Computed values

crystal & space group & case & method & mean density of states in a window of roughly ±0.4 eV centred on E$_{F}$ [states/eV per atom] \\
\hline
MgZn2-type YbOs$_{2}$ & - & - & PBEsol & 2.947 \\
Ba2SrPd & Immm & Cd substituting for Pd, 20% Cd & HSE06 & 0.798 \\
Ta$_{2}$Pd & #69 & - & rev-vdW-DF2 & 0.776 \\
θ-tantalum(III) nitride & - & point defect $\mathrm{F_{N}}$, 1 in 18 & TM & 0.138 \\
Ni5Ga3 & Cmmm & Al substituting for Ga (next to 4 Ga and 8 Ni), 1 in 12 & BEEF-vdW & 0.463 \\
Hf$_{5}$NbN$_{6}$ & #155 & point defect $\mathrm{Ti_{Hf}}$ (site 2 of 2), 1 in 20 & HSE06 & 0.234 \\
Y$_{2}$IrPt$_{3}$Al$_{4}$ & #115 & point defect $\mathrm{Ga_{Al}}$ (site 1 of 3), 1 in 16 & PBEsol & 0.541 \\
La$_{3}$Pt$_{4}$ & #148 & - & LDA & 0.501 \\